First-principles data

We ran r²SCAN on HSE06 geometries on C_O-Hᵢ in bixbyite In₂O₃ (charge 0, spin 1/2, about C1 symmetry, nucleus: In with 5 O at 2.14 to 2.26 Å and 1 C at 2.20 Å, 2.2 Å from the atom with the most spin) (remark: this charge is never the stable one) and found that its quadrupolar coupling constant C_Q of ¹¹⁵In is -273 MHz and its N↑ − N↓ in the atom's Voronoi cell is 0.011 electrons.